Within r²SCAN, SrMg3SnN4 (Cm, #8) (+2.25% biaxial strain in the (001) plane, other dimensions held) is found to have a strain energy per atom of 10.35 meV atom⁻¹ and an avg. in-plane stress (+ = tension) of 4.941 GPa. Within GGA-PBEsol, SrMgCdN2 (I4mm) (remark: without LO-TO splitting) is found to have a highest phonon wavenumber at q = 0 (without LO–TO splitting) of 643 cm⁻¹. VSe (vanadium monoselenide) (P-6m2, #187) was studied in HSE, where its density of states within about 0.2 eV of the Fermi energy equals 0.607 states/eV per atom and its mean Fermi speed equals 4.128 10⁵ m/s. Within r²SCAN, BiSb3O8 (C2) (+1% biaxial strain in the (001) plane) is found to have a strain energy per atom of 1.964 meV atom⁻¹ and an avg. in-plane stress (+ = tension) of 2.393 GPa.